First-principles data

Q: What does r2SCAN+rVV10 give for a Zr atom (in C9H17N2Zr; bonded to 2 N and 5 C, and to O of the surface) of the adsorbed product of the step O-H* + ZrCp(NMe2)3 → O-Zr(C5H5)(NMe2)2* + HNMe2 on OH-terminated α-Al2O3(0001) with terminal and bridging OH densities of 5.1 and 5.1 nm⁻², respectively (coverage 0.73 per nm²) (remark: the product may have lower forms)?
A: The smallest bonded Zr–N distance is 2.03 Å, the Zr-N bond length (max) is 2.04 Å, the smallest bonded Zr–C distance is 2.49 Å, the Zr-C bond length (max) is 2.55 Å, the d(Zr–O_surf) is 2.15 Å and the height above the topmost non-hydrogen atom of the adsorbate-free surface is 1.9 Å.